Calculated properties

According to transition-state theory on ωB97M-V//r2SCAN+rVV10 with a CCSD(T) cluster correction, the reaction O-SiH3* + N2O → O-SiH2(OH)* + N2 (oxidant's insertion; following O-H* + SiH3(NiPr2) → O-SiH3* + HNiPr2; the grafted Si is bonded to one O of the surface) on α-cristobalite SiO2(101) surface with a single-silanol density of 4.9 nm⁻² (surface cell area 1.63 nm²) (remark: not checked against measurements) has a log10 of the rate of crossing the barrier in s⁻¹ (from the gas at 1 Torr, per free site, 100 °C) of -21.4, a log10 of the rate of crossing the barrier in s⁻¹ (from the gas at 1 Torr, per free site, 200 °C) of -16.2, a log10 of the rate of crossing the barrier in s⁻¹ (from the gas at 1 Torr, per free site, 300 °C) of -12.7, a log10 of the rate of crossing the barrier in s⁻¹ (from the gas at 1 Torr, per free site, 400 °C) of -10.3, a log10 of the rate constant of crossing the barrier in s⁻¹ (from the adsorbed state, 100 °C) of -15.5 and a log10 of the rate constant of crossing the barrier in s⁻¹ (from the adsorbed state, 200 °C) of -9.6.

According to transition-state theory on HSE06-D3(BJ)//r2SCAN+rVV10 with a CCSD(T) cluster correction, the reaction H(g) + Cl* → HCl(g) (abstraction by a radical) at a surface Si atom on Cl/Si(001)-(2×1) with ε∥ = −3.0% (surface cell area 2.22 nm²) (remark: r2SCAN+rVV10 missed its lab check on barriers) has a log10 of the rate of crossing the barrier in s⁻¹ (from the gas at 1 Torr, per free site, 400 °C) of 2.1, a log10 of the rate of crossing the barrier in s⁻¹ (from the gas at 1 Torr, per free site, 600 °C) of 3.0, a log10 of the rate of crossing the barrier in s⁻¹ (from the gas at 1 Torr, per free site, 800 °C) of 3.6 and a log10 of the rate of crossing the barrier in s⁻¹ (from the gas at 1 Torr, per free site, 1000 °C) of 4.0.

At the transition-state theory on RPBE//r2SCAN+rVV10 level, the reaction AsH3(g) → AsH2* + H* (dissociative adsorption; AsH2 goes to the Si atom and H to the Ge atom) at neighbouring atoms of two dimers in one row (bare Si and bare Ge) on clean Si(001)-2x1 (surface cell area 2.36 nm²) (remark: r2SCAN+rVV10 missed its lab check on barriers; a state with two lone dangling bonds may have a lower, spin-polarized form) shows a log10 of the rate of crossing the barrier in s⁻¹ (from the gas at 1 Torr, per free site, 600 °C) of 1.7, a log10 of the rate of crossing the barrier in s⁻¹ (from the gas at 1 Torr, per free site, 800 °C) of 1.9, a log10 of the rate of crossing the barrier in s⁻¹ (from the gas at 1 Torr, per free site, 1000 °C) of 2.0, a log10 of the rate constant of crossing the barrier in s⁻¹ (from the adsorbed state, 400 °C) of 9.8, a log10 of the rate constant of crossing the barrier in s⁻¹ (from the adsorbed state, 600 °C) of 10.4 and a log10 of the rate constant of crossing the barrier in s⁻¹ (from the adsorbed state, 800 °C) of 10.8.